According to the Boltzmann equation for a metal (on r2SCAN's electron-phonon coupling, with PBEsol's spin-orbit correction), Sc3PbC (space group Pm-3m) has an electron mean free path λ (300 K) of 7.8 nm, a resistivity due to electron-phonon scattering at 300 K of 26.37 μΩ·cm, a r2SCAN resistivity of a square wire of width 8 nm at 300 K, including any spin-orbit correction of 57.3 μΩ·cm, a τ_Drude (300 K, r2SCAN, SOC-corrected where applicable) of 21.8 fs, a resistivity along the most resistive direction divided by that along the least resistive (r²SCAN, any spin-orbit correction included) of 1.00 and a ρph(300 K) along the best-conducting direction (r2SCAN, SOC-corrected where applicable) of 26.37 μΩ·cm.
According to the Boltzmann equation for a metal (on r2SCAN's electron-phonon coupling, with PBEsol's spin-orbit correction), CaMgPt (space group Pnma) has an electron mean free path λ (300 K) of 17.7 nm, a r2SCAN electron-phonon resistivity at 300 K, SOC-corrected where applicable of 12.74 μΩ·cm, a r2SCAN resistivity of a square wire of width 8 nm at 300 K, including any spin-orbit correction of 23.7 μΩ·cm, a τ_Drude (300 K, r2SCAN, SOC-corrected where applicable) of 24.8 fs, a resistivity along the most resistive direction divided by that along the least resistive (r²SCAN, any spin-orbit correction included) of 1.17 and a ρph(300 K) along the best-conducting direction (r2SCAN, SOC-corrected where applicable) of 11.79 μΩ·cm.
At the phonons alone in PBEsol, at 300 K level, SrGe2 (space group P-3m1) shows an electron mean free path λ (300 K) of 16.9 nm.
At the phonons alone in r2SCAN, at 300 K level, Nb3AlC2 (space group P63/mmc) shows an electron mean free path λ (300 K) of 6.6 nm and a resistivity due to electron-phonon scattering at 300 K of 58.53 μΩ·cm.